Computed values

Formula; Functional; Remark; Result
a-TiLaNbOx (Ti:La:Nb = 48:32:20); r2SCAN+rVV10; "a learned potential made the glass; this method failed its lab check; its conductivities tend to be low"; "Allen-Feldman thermal conductivity (100 K) 0.412 W/(m K); Allen-Feldman thermal conductivity (150 K) 0.573 W/(m K); Allen-Feldman thermal conductivity (200 K) 0.691 W/(m K); Allen-Feldman thermal conductivity (250 K) 0.775 W/(m K); Allen-Feldman thermal conductivity (400 K) 0.914 W/(m K); Allen-Feldman thermal conductivity (500 K) 0.958 W/(m K)"
a-Si–Sb–Te (13 at.% Si, 51 at.% Sb and 36 at.% Te); r2SCAN+rVV10; a learned potential made the glass; "harmonic heat capacity (500 K) 0.220 J/(g K); harmonic heat capacity (600 K) 0.221 J/(g K)"
a-ZnMgGeOx (Zn:Mg:Ge = 74:15:11); r2SCAN+rVV10; a learned potential made the glass; "harmonic heat capacity (500 K) 0.612 J/(g K); harmonic heat capacity (600 K) 0.630 J/(g K)"
Zr–Nb metallic glass (79 at.% Zr and 21 at.% Nb); r2SCAN; "a learned potential made the glass; some cells are partly ordered"; "harmonic heat capacity (500 K) 0.269 J/(g K); harmonic heat capacity (600 K) 0.270 J/(g K)"